monoclinic ZrO2 in P21/c, C on O's site next to Hf on Zr's site, charge +3, spin 1/2, on the O site with 3 Zr at a mean 2.09 Å, about C1 symmetry, nucleus: Zr with 6 O at 2.06 to 2.21 Å and 1 C at 2.33 Å, 2.33 Å from the atom with the most spin by r2SCAN on HSE06 geometries → quadrupole coupling eQVzz/h of ⁹¹Zr 37.9 MHz, net spin on the atom (in its Voronoi cell) 0.112 electrons
hafnium zirconate in Pc, monoclinic, complex formed by Si replacing Hf and Si replacing Hf, polar orthorhombic phase, Hf and Zr in alternate (001) planes, charge +1, spin 1/2, about C1 symmetry, nucleus: Zr with 7 O at 2.09 to 2.29 Å, 3.7 Å from the atom with the most spin by PBEsol on HSE06 geometries (remark: a lower, rearranged state exists) → quadrupole coupling eQVzz/h of ⁹¹Zr 32.5 MHz, net spin on the atom (in its Voronoi cell) 0.001 electrons